crystal  space group  functional  remark  result
Sc6Rh2Zn  Immm  DFT (r2SCAN)  -  unscreened intraband plasma energy 1.52 eV; unscreened plasma energy (minimum over polarisation directions) 1.25 eV; lowest plasmon energy ħω_pl 12.45 eV; localised surface plasmon Q factor (−ε1/ε2) for 633 nm light 0.20; fraction of incident sunlight absorbed by an opaque specimen 42 %; visible light transmittance of a 10 nm film 27 %
Al₆Fe  Cmcm  DFT (r2SCAN)  -  Re(ε) at 633 nm 4.6; imaginary relative permittivity (2nk) at 633 nm 40
Mn₄MoZr  F4̄3m  DFT (r2SCAN)  -  volume 15.2 Å³ per atom
La3YAl8  R3m  DFT (r2SCAN)  -  D(EF) 0.67 per eV per atom
AgBa₄Pd₃  Pmm2  DFT (r2SCAN)  -  5p-projected electron count per Ba site in the occupied bands 6.0; barycentre of the filled part of the Ba 5p band referenced to the Fermi energy -14.13 eV; 4d-projected electron count per Pd site in the occupied bands 9.7; barycentre of the filled part of the Pd 4d band referenced to the Fermi energy -2.57 eV; 4d-projected electron count per Ag site in the occupied bands 9.9; barycentre of the filled part of the Ag 4d band referenced to the Fermi energy -5.18 eV
Sn3S2Cl2  C2/m  r²SCAN+rVV10  -  electron effective mass at 3° from the normal to the ab plane 0.18 m0; effective electron mass in the b direction 0.27 m0; me* (3° from [100]) 0.58 m0
InLa₆Sn  P4/mmm  DFT (r2SCAN)  -  optical absorption per unit volume of a small spherical particle in water between 400 and 700 nm 18 μm²/μm³; optical absorption per unit volume of a small spherical particle in water between 700 and 1350 nm 3.9 μm²/μm³
Al₇Ba₂Mg  P4̄m2  DFT (r2SCAN)  -  average QTAIM atomic volume of Ba 27.3 Å^3; average QTAIM atomic volume of Mg 8.3 Å^3; average QTAIM atomic volume of Al 25.8 Å^3
orthorhombic β-NaO₅PV  -  r²SCAN+U  -  avg. spin mag. moment per V (own + induced) 1 μ_B
C₁₅H₁₅ClO₆  P2₁  r²SCAN+rVV10 shifted to the HSE06 gap  -  lowest photon energy with direct absorption coefficient α_dir ≥ 1 μm⁻¹ 5.30 eV; theoretical E_onset − Eg 0.01 eV; lowest photon energy with direct absorption coefficient α_dir ≥ 10 μm⁻¹ 5.42 eV; direct absorption coefficient at 589 nm 0.00 per μm; theoretical maximum power conversion efficiency of a 0.5 μm thick solar cell from direct absorption 0.0 %
TaRh2Pt4  C2/m  DFT (r2SCAN)  -  worst-axis resistivity scaling figure of merit ρ0 × λ 15.0 ×10⁻¹⁶ Ω m²
CaPt₃Y₂  P4/mmm  DFT (r2SCAN)  -  Y–Pt nearest-neighbor distance 2.93 Å; Ca–Pt nearest-neighbor distance 3.11 Å
Ba₄Mn₃O₁₂Sc  R3̄m  r²SCAN+U  -  B/G 2.00; longitudinal sound velocity 5.93 km/s; transverse elastic wave velocity vt 3.24 km/s; mean sound speed 3.62 km/s; TD 455 K; lower limit of lattice thermal conductivity 1.2 W m⁻¹ K⁻¹
As₅Cu₄Sc₂  I4/mmm  DFT (r2SCAN)  -  lightness in the CIE L*a*b* color space 75; a* value 6; color parameter b* 3; colour coordinate C* (CIELAB) 7
GeMgO₃  P2₁/m  r²SCAN+rVV10  -  effective electron mass in the b direction 0.32 m0; electron m* at 2° relative to the c axis 0.44 m0; mn* at 2° to the bc-plane normal 0.45 m0
RbHg2  Imma  DFT (r2SCAN)  -  unscreened intraband plasma energy 3.66 eV; unscreened plasma energy (minimum over polarisation directions) 3.24 eV; lowest plasmon energy ħω_pl 1.91 eV; above-plasmon transparency window width 0.00 eV; fraction of incident sunlight absorbed by an opaque specimen 56 %; visible light transmittance of a 10 nm film 66 %
Mo₂S₄V  C2/m  DFT (r2SCAN)  -  formation energy from the elements -0.98 eV/atom
Pd3Pb2Te2  Pmmn  DFT (r2SCAN)  -  worst-axis resistivity scaling figure of merit ρ0 × λ 51.9 ×10⁻¹⁶ Ω m²
CaCeSe₄Tl₂  P2/m  r²SCAN+rVV10  -  average QTAIM atomic volume of Tl 30.9 Å^3; average QTAIM atomic volume of Ca 13.9 Å^3; average QTAIM atomic volume of Ce 19.8 Å^3; average QTAIM atomic volume of Se 34.7 Å^3
FeNa₃Ni₂O₆  C2/m  r²SCAN+U shifted to the HSE06 gap  -  index of refraction at 589 nm for light polarized 7° from the c-axis 2.03; n (λ = 589 nm, E nearly ⊥ bc) 2.38; index of refraction for b-polarized light (589 nm) 2.62
Na4CaSi2Te6  C2  r²SCAN+rVV10  -  DOS effective mass md* of the conduction band 0.84 m0; 300 K effective density of conduction-band states NC 1.9e+19 cm^-3; energy offset of the second conduction band from the first 0.10 eV; effective mass of holes 1.9 m0; valence-band density-of-states effective mass 3.6 m0; VB effective density of states at 300 K 1.7e+20 cm^-3
Ir₃ScSi₇  R3̄c  DFT (r2SCAN)  -  11 component of the elastic stiffness tensor in Voigt notation 363 GPa; 12 component of the elastic stiffness tensor in Voigt notation 106 GPa; 13 component of the elastic stiffness tensor in Voigt notation 119 GPa; 33 component of the elastic stiffness tensor in Voigt notation 342 GPa; 44 component of the elastic stiffness tensor in Voigt notation 135 GPa; 14 component of the elastic stiffness tensor in Voigt notation -7.3 GPa
CuGaPdPt  F4̄3m  DFT (r2SCAN)  -  volume 13.8 Å³ per atom
SrCo3(PO4)3  Imma  r²SCAN+U  -  11 component of the elastic stiffness tensor in Voigt notation 226 GPa; 12 component of the elastic stiffness tensor in Voigt notation 80.6 GPa; 13 component of the elastic stiffness tensor in Voigt notation 71.1 GPa; 22 component of the elastic stiffness tensor in Voigt notation 202 GPa; 23 component of the elastic stiffness tensor in Voigt notation 63.1 GPa; 33 component of the elastic stiffness tensor in Voigt notation 201 GPa
Au₃Nb  P4/mmm  DFT (r2SCAN)  -  intraband plasma frequency 6.31 eV; square root of the mean-square Fermi velocity 7.14 ×10⁵ m/s; resistivity–mean free path product (ρλ) 9.43 ×10⁻¹⁶ Ω m²; smallest principal plasma frequency 4.49 eV; maximum Drude plasma frequency 7.05 eV; ρ0λ along the best axis 7.71 ×10⁻¹⁶ Ω m²
NiScZr₂  P4mm  DFT (r2SCAN)  metallic, and in good metals electrons carry most of the heat  B/G 2.42; longitudinal sound velocity 4.77 km/s; transverse elastic wave velocity vt 2.46 km/s; mean sound speed 2.76 km/s; TD 303 K; lower limit of lattice thermal conductivity 0.74 W m⁻¹ K⁻¹
SrPt2Al  Pnma  DFT (r2SCAN)  -  intraband plasma frequency 3.46 eV; square root of the mean-square Fermi velocity 5.66 ×10⁵ m/s; resistivity–mean free path product (ρλ) 24.3 ×10⁻¹⁶ Ω m²; smallest principal plasma frequency 2.97 eV; maximum Drude plasma frequency 4.11 eV; ρ0λ along the best axis 18.0 ×10⁻¹⁶ Ω m²
HfCu2P2  P-3m1  DFT (r2SCAN)  -  absorptive part ε2 of the interband dielectric function averaged from 800 to 2500 nm 20
Y5Pt2In  I4/mcm  DFT (r2SCAN)  -  saturation magnetic polarisation Js 0.032 T; spin polarization P at the Fermi energy -2 %
Sc5Mg2Pd2Au  P4/mbm  DFT (r2SCAN)  -  D(EF) 0.57 per eV per atom
V2Mo6Al  C2/m  DFT (r2SCAN)  -  modulus of the aluminum nuclear quadrupole coupling e²Qq/h 1.58 MHz; highest Al NQR frequency 0.424 MHz
V2Fe2Co2GaAl  P-4m2  DFT (r2SCAN)  -  worst-axis resistivity scaling figure of merit ρ0 × λ 21.8 ×10⁻¹⁶ Ω m²